With r2SCAN+rVV10, we obtain for tetragonal Sn4CaTe5 (I4/mmm, tetragonal) a field gradient Vzz (Ca) of 0.34 ×10²¹ V/m², a field gradient's asymmetry (Ca) of 0.00, a quadrupole coupling size (Ca) of 0.332 MHz and a highest NQR line (Ca) of 0.071 MHz.
Calculations on tetragonal Rh5MoSc2B2 (P4/mbm, tetragonal) with r2SCAN yield a field gradient Vzz (Sc) of 1.47 ×10²¹ V/m², a field gradient's asymmetry (Sc) of 0.42, a quadrupole coupling size (Sc) of 7.84 MHz, a highest NQR line (Sc) of 1.65 MHz, a field gradient Vzz (Mo) of -2.21 ×10²¹ V/m² and a field gradient's asymmetry (Mo) of 0.00.
With r2SCAN, we obtain for BiZnInS4 (Imma) a field gradient Vzz (Bi) of -3.48 ×10²¹ V/m², a field gradient's asymmetry (Bi) of 0.07, a quadrupole coupling size (Bi) of 35.5 MHz, a highest NQR line (Bi) of 5.92 MHz, a field gradient Vzz (Zn) of 0.27 ×10²¹ V/m² and a field gradient's asymmetry (Zn) of 0.86.
With r2SCAN+U, we obtain for monoclinic PuNaRb2Cl6 (P21/c, monoclinic) a field gradient Vzz (Rb) of -1.31 ×10²¹ V/m², a field gradient's asymmetry (Rb) of 0.57, a quadrupole coupling size (Rb) of 4.23 MHz, a highest NQR line (Rb) of 2.23 MHz, a field gradient Vzz (Na) of 0.147 ×10²¹ V/m² and a field gradient's asymmetry (Na) of 0.39.
Calculations on triclinic SrCaMnP2O8 (P-1, triclinic) with r2SCAN+U yield a field gradient Vzz (Sr) of -7.09 ×10²¹ V/m², a field gradient's asymmetry (Sr) of 0.65, a quadrupole coupling size (Sr) of 52.3 MHz, a highest NQR line (Sr) of 8.41 MHz, a field gradient Vzz (Ca) of -2.12 ×10²¹ V/m² and a field gradient's asymmetry (Ca) of 0.89.
Calculations on monoclinic Mo2Cr2LaSr3O12 (Pm, monoclinic) with r2SCAN+U yield a field gradient Vzz (La) of -6.95 ×10²¹ V/m², a field gradient's asymmetry (La) of 0.18, a quadrupole coupling size (La) of 34.6 MHz and a highest NQR line (La) of 7.39 MHz.
With r2SCAN, we obtain for orthorhombic BaLi2Si (Pmmn, orthorhombic) a field gradient Vzz (Li) of 0.31 ×10²¹ V/m², a field gradient's asymmetry (Li) of 0.07, a quadrupole coupling size (Li) of 0.302 MHz, a highest NQR line (Li) of 0.151 MHz, a field gradient Vzz (Ba) of 3.43 ×10²¹ V/m² and a field gradient's asymmetry (Ba) of 0.50.
Calculations on K3Li2F6 (Fmmm) with r2SCAN yield a field gradient Vzz (Li) of 0.02 ×10²¹ V/m².
With r2SCAN+rVV10, we obtain for formic acid (CH2O2) a field gradient Vzz (C) of 4.50 ×10²¹ V/m² and a field gradient's asymmetry (C) of 0.79.
With r2SCAN, we obtain for Ra2PbO4 (I4/mmm) a field gradient Vzz (Ra) of -10.4 ×10²¹ V/m², a field gradient's asymmetry (Ra) of 0.00, a field gradient Vzz (Pb) of -19.0 ×10²¹ V/m² and a field gradient's asymmetry (Pb) of 0.00.
With r2SCAN, we obtain for MgPd6Ag5 (Cmmm) a field gradient Vzz (Mg) of -0.39 ×10²¹ V/m², a field gradient's asymmetry (Mg) of 0.49, a quadrupole coupling size (Mg) of 1.88 MHz and a highest NQR line (Mg) of 0.542 MHz.
With r2SCAN+rVV10, we obtain for monoclinic Ga2PbBr2Cl2 (C2/m, monoclinic) a field gradient Vzz (Br) of 10.8 ×10²¹ V/m², a field gradient's asymmetry (Br) of 0.35, a quadrupole coupling size (Br) of 80.4 MHz, a highest NQR line (Br) of 41.0 MHz, a field gradient Vzz (Cl) of -5.35 ×10²¹ V/m² and a field gradient's asymmetry (Cl) of 0.28.
Calculations on monoclinic SnPt2Pd4 (C2/m, monoclinic) with r2SCAN yield a field gradient Vzz (Sn) of -2.17 ×10²¹ V/m² and a field gradient's asymmetry (Sn) of 0.30.
With r2SCAN+rVV10, we obtain for orthorhombic SnSrBa2O (Imma, orthorhombic) a field gradient Vzz (Ba) of -10.3 ×10²¹ V/m², a field gradient's asymmetry (Ba) of 0.02, a quadrupole coupling size (Ba) of 58.5 MHz, a highest NQR line (Ba) of 29.3 MHz, a field gradient Vzz (Sr) of -7.72 ×10²¹ V/m² and a field gradient's asymmetry (Sr) of 0.00.
With r2SCAN, we obtain for Na2Pd(SO4)2 (P-1) a field gradient Vzz (Na) of 0.73 ×10²¹ V/m², a field gradient's asymmetry (Na) of 0.79, a quadrupole coupling size (Na) of 1.84 MHz, a highest NQR line (Na) of 1.01 MHz, a field gradient Vzz (S) of -3.04 ×10²¹ V/m² and a field gradient's asymmetry (S) of 0.73.
Calculations on LaCuTeSe (P21/c) with r2SCAN+rVV10 yield a field gradient Vzz (La) of -8.48 ×10²¹ V/m², a field gradient's asymmetry (La) of 0.39, a quadrupole coupling size (La) of 42.2 MHz, a highest NQR line (La) of 8.91 MHz, a field gradient Vzz (Cu) of 1.06 ×10²¹ V/m² and a field gradient's asymmetry (Cu) of 0.78.
Calculations on monoclinic MnZnLi4O6 (C2, monoclinic) with r2SCAN+U yield a field gradient Vzz (Zn) of 0.78 ×10²¹ V/m², a field gradient's asymmetry (Zn) of 0.10, a quadrupole coupling size (Zn) of 2.31 MHz, a highest NQR line (Zn) of 0.693 MHz, a field gradient Vzz (Mn) of -0.35 ×10²¹ V/m² and a field gradient's asymmetry (Mn) of 0.39.
Calculations on Y2Ni2Ga (Cmmm) with r2SCAN yield a field gradient Vzz (Ga) of -7.45 ×10²¹ V/m², a field gradient's asymmetry (Ga) of 0.26, a quadrupole coupling size (Ga) of 30.8 MHz and a highest NQR line (Ga) of 15.6 MHz.
With r2SCAN, we obtain for tetragonal CoTi4Ge (P4/mcc, tetragonal) a field gradient Vzz (Ti) of 1.96 ×10²¹ V/m², a field gradient's asymmetry (Ti) of 0.24, a quadrupole coupling size (Ti) of 11.7 MHz, a highest NQR line (Ti) of 2.49 MHz, a field gradient Vzz (Co) of -2.62 ×10²¹ V/m² and a field gradient's asymmetry (Co) of 0.00.
With r2SCAN+U, we obtain for rhombohedral FeCu3Na4O8 (R-3m, rhombohedral) a field gradient Vzz (Cu) of 0.87 ×10²¹ V/m², a field gradient's asymmetry (Cu) of 0.78, a quadrupole coupling size (Cu) of 4.64 MHz, a highest NQR line (Cu) of 2.54 MHz, a field gradient Vzz (Fe) of 2.55 ×10²¹ V/m² and a field gradient's asymmetry (Fe) of 0.00.
Calculations on P4S3I2 (I-42d) with r2SCAN+rVV10 yield a field gradient Vzz (I) of 92.5 ×10²¹ V/m², a field gradient's asymmetry (I) of 0.14, a quadrupole coupling size (I) of 1538 MHz and a highest NQR line (I) of 460 MHz.
Calculations on RbCaCl3 (I4/mcm) with r2SCAN+rVV10 yield a field gradient Vzz (Rb) of -3.13 ×10²¹ V/m², a field gradient's asymmetry (Rb) of 0.00, a quadrupole coupling size (Rb) of 10.1 MHz, a highest NQR line (Rb) of 5.05 MHz, a field gradient Vzz (Ca) of 0.49 ×10²¹ V/m² and a field gradient's asymmetry (Ca) of 0.00.
Calculations on orthorhombic AgCu3Y4 (Pmmm, orthorhombic) with r2SCAN yield a field gradient Vzz (Ag) of -1.11 ×10²¹ V/m² and a field gradient's asymmetry (Ag) of 0.02.
Calculations on monoclinic ordered BeSiAs0.5P1.5 (C2, monoclinic) with r2SCAN yield a field gradient Vzz (Be) of 0.073 ×10²¹ V/m², a field gradient's asymmetry (Be) of 0.23, a quadrupole coupling size (Be) of 0.093 MHz, a highest NQR line (Be) of 0.047 MHz, a field gradient Vzz (Si) of 0.20 ×10²¹ V/m² and a field gradient's asymmetry (Si) of 0.63.